Calculated properties

AlCu₂Ni₂ in #166 by PBEsol => calculated bandgap 0.0 eV
InAlAsBi in Pmm2, +2.4% shear strain between [010] and [001] by MACE-MPA-0+D3(BJ) (machine-learned potential) => elastic strain energy 1.112 meV/atom, shearing stress 0.490 GPa